| Compound | Space group | System | Theory | Remark | Result |
|---|---|---|---|---|---|
| Ni2Np | C2/m | Zr(Np) defect, 1-in-12 replacement | PBEsol | - | ΔE_sub -1.1 eV |
| AgMnBr3 | C2/m | (110) surface, 11.5 Å film | SOGGA | doubtful: it includes the strain energy of another functional's geometry | surface energy per unit area 0.1 J/m^2 |
| Hf3Sb | P1 | Sn(Sb) defect, 1-in-8 replacement | HSE06 | - | density of states within about 0.4 eV of the Fermi energy 0.474 states/eV per atom |
| Hg3SSe2 | Cmc2_1 | - | SOGGA | - | V/N 27 A^3/atom |
| PtZrSSe3 | Pm | two-dimensional structure, 3 layers thick | r²SCAN+D3(BJ) | - | theoretical energy band gap 0.5 eV |
| ordered CdS0.2Te0.8 | C2/m | - | r2SCAN | - | average distance from Te to its 6 nearest neighbors 3.051 angstrom |
| Li3ClI2(100) slab | Imm2 | slab thickness = 8.6 Å | revTPSS | - | electron affinity (EA) 1.7 eV |
| SiS | Cmc2_1 | two-dimensional structure, 1-layer | MS-B86bl | - | ionization energy 5.1 eV |
| Ga4Au2Sr3 | C2/m | - | PBEsol | - | bulk modulus B 42 GPa |
| In2AuPd | P4/mmm | Pt(Pd) defect, 1-in-8 replacement | r2SCAN | - | cell length a 3.355 angstrom; unit cell dimension c 6.648 angstrom; avg. dopant–NN distance (8 neighbors) 2.841 angstrom; per-atom volume change ΔV/V0 0.111 % |
| Ga6P4AsSb | Pm | Si substituting for As, 1 in 4 | r²SCAN+D4 | - | ΔE_sub 1.3 eV |
| Mo2TlNdO8 | P4/nnc | vanadium substitutional on molybdenum, 1-in-4 replacement | PBEsol | - | total magnetization of the cell 5 μB; maximum atom-resolved spin moment 2.548 μB |
| Mg2Ra3Sb4 | C2/m | Sn(Sb) defect (3-fold site), 1-in-16 replacement | PET-MAD-S 1.6+D3(BJ) (machine-learned potential) | - | ΔE_sub 1.5 eV |
| AgAsO3 | C2/m | - | HISS | - | theoretical energy band gap 2.7 eV |
| Ag2CuSnS4 | I-4 | - | r2SCAN | - | density of states within about 0.4 eV of the Fermi energy 0.570 states/eV per atom |
| hexagonal WN | P-6m2 | Rh(W) defect, 1-in-18 replacement | HSE06 | - | ΔE_sub -0.8 eV |
| Co6Mn5Si(001) slab | Immm | slab thickness = 17.8 Å | MACE-MPA-0 (machine-learned potential) | - | surface energy per unit area 2.0 J/m^2 |
| Pd2V2C(10-11) slab | R-3m | slab thickness = 4.9 Å | HSE06 | - | theoretical energy band gap 0.0 eV |
| Ir5CoNb2 | I4/mmm | - | PET-OMat-S (machine-learned potential) | - | transverse acoustic velocity vT in polycrystalline form 3.249 km/s; Debye temperature derived from elastic moduli 437.6 K |
| Sr4HgSn2 | R-3m | Al substituting for Sn, 1 in 8 | r2SCAN | doubtful | total magnetization of the cell 1 μB; maximum atom-resolved spin moment 0.309 μB |
| BiK2RbI6 | R3 | - | HSE06 | - | theoretical largest energy gap near the Fermi level 3.853 eV; theoretical gap between the highest occupied and lowest unoccupied levels 3.853 eV |
| MoNCl3 | P-1 | neutral v(Mo) defect (site 2 of 2), 40-atom supercell | B3LYP | - | theoretical largest energy gap near the Fermi level 2.059 eV; theoretical gap between the highest occupied and lowest unoccupied levels 2.059 eV |
| Y5CS5 | P-1 | neutral C(i) defect, 33-atom simulation cell, with respect to the elemental phases | r²SCAN-L | doubtful: it includes the strain energy of another functional's geometry | ΔEf -0.4 eV |
| TiMnRhCo | F-43m | (110) surface, 6.3 Å film | PBEsol | - | mean distance to the closest neighbouring atom 2.492 angstrom; distance between the top and bottom atomic planes of the slab 4.410 angstrom; minimum distance between any two atoms 2.392 angstrom |